With r2SCAN meta-GGA, we obtain for Ir2La3Ge4 in C2/m an E_form of -0.91 eV per atom.
With r2SCAN meta-GGA, we obtain for chalcopyrite BeSiAs2 an electric field gradient Vzz at Be of 0.00 ×10²¹ V/m², an electric field gradient Vzz at Si of 0.103 ×10²¹ V/m², a Si-site field-gradient asymmetry parameter of 0.00, an electric field gradient Vzz at As of -17.3 ×10²¹ V/m², an As-site field-gradient asymmetry parameter of 0.71 and a magnitude of e²qQ/h at the As site of 130 MHz.
With r2SCAN meta-GGA, we obtain for Pd14YSb in P4/mmm an interband ε2 averaged over 800–2500 nm of 53.
With r2SCAN meta-GGA, we obtain for CaCu4Zn4 in I4/m a reflectance dip wavelength of 410 nm and a reflectivity at the dip of 42 %.
With HSE06 hybrid DFT, we obtain for Ba2GdCl7 in P21/c a calculated band gap of 5.97 eV.
Calculations on Ba4PdSi3 in Pmm2 with r2SCAN meta-GGA yield a 5p orbital population per Ba atom (occupied states) of 6.0, a normalized first moment of the occupied Ba 5p projected density of states about EF of -14.20 eV, a 4d orbital population per Pd atom (occupied states) of 9.5, a normalized first moment of the occupied Pd 4d projected density of states about EF of -3.27 eV, a 3p orbital population per Si atom (occupied states) of 3.6 and a normalized first moment of the occupied Si 3p projected density of states about EF of -2.12 eV.
Calculations on Ca2RhGe in Amm2 with r2SCAN meta-GGA yield a R at λ = 450 nm of 52 %, a R at λ = 550 nm of 57 %, a R at λ = 633 nm of 58 % and a R at λ = 650 nm of 58 %.
With r2SCAN meta-GGA, we obtain for SnRh4Sb3 in Pm a shear modulus of elasticity of 62.0 GPa, a Young's modulus E of 163 GPa, a Poisson's ratio (μ) of 0.31, a theoretical density of 10 g/cm3, a K of 144 GPa and a universal anisotropy index A^U of 1.1.
Calculations on Cr2Ti3NbP6O24 in P1 with r2SCAN+U yield a total magnetic moment per atom of 0.00 μB/atom.
With r2SCAN meta-GGA, we obtain for NiLaSb in I41md a La-5d N(EF) per eV per La atom of 0.74, a La-4f N(EF) per eV per La atom of 0.061, a Ni-3d N(EF) per eV per Ni atom of 0.39, a Sb-5s N(EF) per eV per Sb atom of 0.007 and a Sb-5p N(EF) per eV per Sb atom of 0.21.
Calculations on Au2Ca3Sb2 in C2/m with r2SCAN+rVV10 yield an interband ε2 at 3 eV of 9.4 and an interband ε2 at 5 eV of 6.5.
With r2SCAN+rVV10, we obtain for SnIn2CaBr6 in R3 an ab-plane effective electron mass of 1.9 mₑ and a conduction-band effective mass along c of 0.82 mₑ.
Calculations on Cs2GeI2Br2 in I4/mmm with r2SCAN+rVV10 shifted to the HSE06 gap yield a calculated offset of the absorption onset above the band gap of 0.00 eV, a direct absorption edge (α = 10 μm⁻¹) of 1.64 eV, an absorption coefficient at 589 nm from direct transitions of 15 per μm and an ideal solar cell efficiency for a 0.5 μm thick absorber with direct absorption only of 33.2 %.
With r2SCAN+rVV10, we obtain for VBa3BS7 in Pnma a distance to the convex hull of 0.0 meV/atom, a cohesive energy of 5.00 eV per atom and a theoretical density of 3.75 g/cm3.
With r2SCAN+rVV10, we obtain for Tc2KCl11 in P-1 a calculated insulating-spin bandgap of 1.66 eV.
With r2SCAN meta-GGA, we obtain for VB in I41/amd a shear modulus of elasticity of 245 GPa, a Young's modulus E of 573 GPa, a Poisson's ratio (μ) of 0.17, a theoretical density of 5.72 g/cm3, a K of 289 GPa and a universal anisotropy index A^U of 0.08. Experiment gives VB (CrB type, Cmcm) a density of 5.44 g/cm³ (pycnometry).